Computed values

With r2SCAN+rVV10, we obtain for MnNiSe2 (R3m, rhombohedral) a ΔE_f of -0.52 eV/atom.

Calculations on LiInO2 (I41/amd) with DFT-PBE yield a ΔE_f of -1.70 eV/atom.

Calculations on SrSb (Pmmn, orthorhombic) with DFT-r2SCAN yield a ΔE_f of -1.17 eV/atom.

With r2SCAN+U, we obtain for V3O4 (Cmmm, orthorhombic) a ΔE_f of -2.33 eV/atom.

With HSE06+D3, we obtain for CaMgZnBi2 (P3m1) a ΔE_f of -0.54 eV/atom.

Calculations on GdO(OH) (Pmn21) with r2SCAN+rVV10 yield a ΔE_f of -2.80 eV/atom.

Calculations on TiBa2GeO6 (Fm-3m, cubic) with DFT-r2SCAN yield a ΔE_f of -2.88 eV/atom.

Calculations on Al3CuTe5 (C222_1, orthorhombic) with r2SCAN+rVV10 yield a ΔE_f of -0.46 eV/atom.

Calculations on Ba2PCl (Pnma, orthorhombic) with r2SCAN+rVV10 yield a ΔE_f of -1.95 eV/atom.

With r2SCAN+rVV10, we obtain for Zn3PtNiGd (R3m, rhombohedral) a ΔE_f of -0.55 eV/atom.

With DFT-r2SCAN, we obtain for Pt4Ca3Ge4 (I-43m, cubic) (non-spin-polarized) a ΔE_f of -0.83 eV/atom.

With r2SCAN+U+rVV10, we obtain for VCl2 (Pnn2, orthorhombic) a ΔE_f of -1.56 eV/atom. Experiment gives VCl2 (P-3m1) a formation enthalpy of -108 kcal/mol (298 K).

With r2SCAN+U, we obtain for RbCr2F6 (P2/m) a ΔE_f of -2.98 eV/atom.

With r2SCAN+U, we obtain for FeNa4I6F (F-43m, cubic) a ΔE_f of -1.21 eV/atom.

Calculations on ZnBe2N2 (P-3m1) with DFT-PBEsol yield a ΔE_f of -0.66 eV/atom.

Calculations on LaHTe (P-6m2, hexagonal) with r2SCAN+rVV10 yield a ΔE_f of -1.51 eV/atom.

With r2SCAN+U, we obtain for FeCoHTeO6 (Pc, monoclinic) a ΔE_f of -1.33 eV/atom.

With r2SCAN+U, we obtain for Ti3Ni4Li9O16 (R3m, rhombohedral) a ΔE_f of -2.18 eV/atom.

Calculations on ZrHf2 (P6/mmm, hexagonal) with DFT-r2SCAN yield a ΔE_f of 0.07 eV/atom.

Calculations on BeCa2P2 (Pbcm, orthorhombic) with r2SCAN+rVV10 yield a ΔE_f of -1.15 eV/atom.

Calculations on HfVI6 (P-31m) with r2SCAN+rVV10 yield a ΔE_f of -0.97 eV/atom.

Calculations on Bi2AgKO4 (C2/m, monoclinic) with DFT-r2SCAN yield a ΔE_f of -1.16 eV/atom.

Calculations on Mn3MgSr2Sb4 (C2, monoclinic) with DFT-r2SCAN yield a ΔE_f of -0.74 eV/atom.

Calculations on Cu3Ni3Co8 (P4/mmm, tetragonal) with DFT-r2SCAN yield a ΔE_f of 0.03 eV/atom.

Calculations on K2Ni2CoF9 (P3m1) with r2SCAN+U yield a ΔE_f of -2.51 eV/atom.

With DFT-r2SCAN, we obtain for NiLiKP2 (Cmcm, orthorhombic) a ΔE_f of -0.59 eV/atom.

Calculations on WCu2S4 (P-42c, tetragonal) with DFT-r2SCAN yield a ΔE_f of -0.55 eV/atom.

Calculations on AuLaSb (P6_3mc, hexagonal) with DFT-r2SCAN yield a ΔE_f of -1.04 eV/atom.

Calculations on Ca2CoRu3B4 (P-4m2) with DFT-r2SCAN yield a ΔE_f of -0.38 eV/atom.

With r2SCAN+rVV10, we obtain for Hg2Os7Hf9Sb2 (P4mm, tetragonal) a ΔE_f of -0.56 eV/atom.

With DFT-r2SCAN, we obtain for KCo2Ge2 (I4/mmm) a ΔE_f of 0.01 eV/atom.

Calculations on MoPtGa3Al3 (Cmmm) with DFT-r2SCAN yield a ΔE_f of -0.28 eV/atom.